Calculated properties

r2SCAN on HSE06 geometries predicts that nitrogen on the oxygen site (NO) in quartz (SiO$_{2}$) (space group P3$_{2}$21) (charge +1, spin 1, about C1 symmetry, nucleus: O with 2 Si at 1.58 to 1.63 Å, 2.66 Å from the atom with the most spin) (remark: HSE06, which gave the structure, may spread the hole too far; in a test radical the isotropic part was over 25% off the all-electron value) has a ¹⁷O Fermi contact term of -4.38 MHz and an electron–nuclear dipolar coupling constant T for ¹⁷O (A∥ = A$_{iso}$ + 2T) of -3.04 MHz.
DD-PBE0 on HSE06 geometries predicts that carbon on the oxygen site (CO) in ferroelectric orthorhombic HfO$_{2}$ (charge +1, spin 1/2, on the O site with 4 Hf at a mean 2.18 Å, about C1 symmetry, nucleus: O with 1 C at 1.44 Å and 4 Hf at 2.13 to 2.74 Å, 1.44 Å from the atom with the most spin) (remark: the electron may be partly the host's own) has a ¹⁷O Fermi contact term of -10.9 MHz, an electron–nuclear dipolar coupling constant T for ¹⁷O (A∥ = A$_{iso}$ + 2T) of -18.2 MHz, an e²qQ/h for ¹⁷O of -7.93 MHz and a Voronoi spin population of the atom of 0.102 electrons.
r2SCAN on HSE06 geometries gives interstitial H next to interstitial H in alpha-Al2O3 (space group R-3c) (charge -1, spin 1/2, about C1 symmetry, nucleus: O with 4 Al at 1.86 to 2.11 Å and 1 H at 2.02 Å, 2.02 Å from the atom with the most spin) (remark: this charge is never the stable one; in a test radical the isotropic part was over 25% off the all-electron value) a ¹⁷O Fermi contact term of -42.5 MHz and an electron–nuclear dipolar coupling constant T for ¹⁷O (A∥ = A$_{iso}$ + 2T) of -11.2 MHz.